First-principles data

| compound | system | method | remark | E<sub>rel</sub> of the parent crystal (reference: bulk monoclinic P21/c) [meV per cation] |
|---|---|---|---|---|
| t-Hf<sub>0.5</sub>Zr<sub>0.5</sub>O<sub>2</sub> (100) slab in vacuum (P42/nmc, 8 cation layers) | orientation referred to a 3.6 Å × 3.6 Å × 5.2 Å cell, cation planes alternately Hf and Zr, 1 surface O per 37 Å² on each face replaced with 2 F apiece | one-shot HSE06 on r2SCAN+rVV10 orbitals and geometries | not checked against measurements | 125.5 |
| t-HfO<sub>2</sub> (112) slab in vacuum (P42/nmc, 8 cation layers) | top and bottom surfaces each with 3 HF added per 36 Å², Miller indices of the 3.6 × 3.6 × 5.2 Å cell | r2SCAN+rVV10 | not checked against measurements | 127.8 |